Computed values

HfPt4Se9Te [P3m1], neutral Pt vacancy (site 4 of 4), 45-atom cell | DFT (LDA) | average DOS within approximately ±0.4 eV of the Fermi level 0.346 states/eV per atom